Simulation summary

According to PBEsol, ZrNi2Cd3 (space group P6/mmm) has an incompressibility of 121 GPa.
According to SCAN+rVV10, La5LuIn2N2 (space group I4/mmm) has a calculated band-gap energy of 0.00 eV.
At the BEEF-vdW level, BiIn2LaTe6 (space group Cm) (remark: doubtful) shows a harmonic average of the effective mass of holes over crystal directions of 0.459 m_0.
According to PBEsol, TiNbCN (space group P4/mmm) (in the unit cell of ZrNbCN) (remark: without LO-TO splitting) has a highest Γ-point phonon frequency of 503 1/cm.
At the PBEsol level, BaAu2In (space group R-3m) shows an average volume per atom of 26.8 Å³ per atom.
At the PBEsol+SOC level, FeCo2In4 (space group I4/mmm) (remark: doubtful) shows a total magnetic moment per atom of 0.02 μB per atom.
At the SevenNet-0 (machine-learned potential) level, Cs3Br2I (space group P-3m1) shows a wavenumber of the lowest-lying optical phonon at the Brillouin zone centre (negative if imaginary) of 30.50 1/cm.
At the vdW-DF-cx level, Pb4SnS4Se (space group R-3m) ((0001) plane strained biaxially by -2%) shows an average volume per atom of 25.5 Å³ per atom.
At the r2SCAN+D3(BJ) level, hafnium ditelluride (space group R-3m) shows a wavenumber of the lowest-lying optical phonon at the Brillouin zone centre (negative if imaginary) of 17.02 1/cm.
At the HSE06 level, CaCu4P2 (space group R-3m) ((0001) plane strained biaxially by -0.5%) shows an average volume per atom of 15.0 Å³ per atom.
At the BEEF-vdW level, Cs4Cu3Ag (space group Pmm2) ((001) plane strained biaxially by +2%) (remark: without LO-TO splitting) shows a highest Γ-point phonon frequency of 133 1/cm.
According to PET-OMat-S (machine-learned potential), Ag5In (space group C2/m) has a wavenumber of the lowest-lying optical phonon at the Brillouin zone centre (negative if imaginary) of 59.22 1/cm.